First-principles data

[r2SCAN meta-GGA] Sc4Rh2CuIn (No. 166): unscreened free-electron (Drude) plasma energy = 4.16 eV, minimum Drude plasma frequency over polarization directions = 4.06 eV, lowest plasmon energy = 13.01 eV, plasmonic quality factor −ε1/ε2 at 633 nm = 0.06, solar absorptance αs (opaque) = 43 %, T_vis of a 10 nm film = 49 %
[HSE06 hybrid DFT] inverse spinel nickel(II) aluminate (No. 74): theoretical electronic band gap = 5.1 eV [expt.: NiAl2O4 (spinel, Fd-3m): optical gap = 3.34 eV (ceramic, 298 K, UV-Vis absorption)]
[r2SCAN meta-GGA] V5RhPt4 (No. 123): resistivity × MFP, worst axis = 15.0 ×10⁻¹⁶ Ω m²
[r2SCAN+rVV10 shifted to the HSE06 gap] ZrOF2 (zirconium oxydifluoride) (No. 29): index of refraction along a at a wavelength of 589 nm = 1.81, index of refraction along b at a wavelength of 589 nm = 1.81, refractive index at 589 nm for light polarized along c = 1.83